Li3TaO4 (C2/m, monoclinic) by r²SCAN shifted to the HSE06 gap -> index of refraction at 589 nm along a principal axis tilted 23° from a 1.85, refractive index along the b axis at 589 nm 2.00, 589 nm refractive index for polarization 36° off the c-axis 2.07
AuRuF6 (C2/m, monoclinic) by r²SCAN+rVV10 -> Bader partial charge averaged over Au sites 0.92 e, Bader partial charge averaged over Ru sites 2.46 e, Bader partial charge averaged over F sites -0.56 e
Co3PdAl4 (P4/mmm) by r2SCAN -> Co 3d PDOS per atom integrated over occupied states 8.1, occupied Co 3d band centre relative to E_F -2.07 eV, Pd 4d PDOS per atom integrated over occupied states 9.3, occupied Pd 4d band centre relative to E_F -4.34 eV, Al 3p PDOS per atom integrated over occupied states 2.3, occupied Al 3p band centre relative to E_F -4.44 eV
La2Pd3Sn2 (C2/m), 119Sn Mössbauer spectrum by r2SCAN -> isomer shift at Sn nuclei (CaSnO3 or SnO2 standard) 1.87 mm/s, Sn quadrupole splitting 1.17 mm/s, electric field gradient V_zz at Sn -13.9 ×10²¹ V/m², quadrupole asymmetry parameter for tin 0.32
C14H34N12O12S4 (P-1, triclinic) by r²SCAN+rVV10 -> C 2p PDOS per atom integrated over occupied states 2.6, mean energy of the filled carbon 2p states measured from the valence band edge -5.04 eV, H 1s PDOS per atom integrated over occupied states 0.5, mean energy of the filled hydrogen 1s states measured from the valence band edge -6.88 eV, O 2p PDOS per atom integrated over occupied states 4.9, mean energy of the filled oxygen 2p states measured from the valence band edge -3.05 eV
HfCo4B4 (P42/n, tetragonal) by r2SCAN -> volume 9.1 A^3/atom
ZrRh2Zn (Fm-3m) by r2SCAN -> ΔE_f -0.85 eV per atom
C8H14CoO12 (P-1) by r²SCAN+U+rVV10 -> electron effective mass at 10° from the b axis 2.2 m₀, electron effective mass at 10° from the a axis 3.2 m₀, conduction-band effective mass at 2° from the normal to the (001) plane 38 m₀